compound & symmetry & case & functional & result \\
\hline
orthorhombic SrIn & Cmcm & - & PET-OMAD-S (machine-learned potential) & arithmetic mean of the Voigt and Reuss shear moduli 17.25 GPa; E$_{VRH}$ 42.63 GPa; E − E(R$\bar{3}$m) -103.3 meV/atom; ν (Hill average) 0.236; aggregate compressional wave velocity V$_{P}$ 3.186 km/s; transverse wave speed c$_{T}$ in a polycrystalline solid 1.873 km/s \\
monoclinic C$_{6}$H$_{6}$N$_{2}$OS$_{2}$ & P2$_{1}$ & external pressure of 1 GPa & r2SCAN+D3(BJ) & calculated lowest direct band-gap energy E$_{dir}$ 1.877 eV \\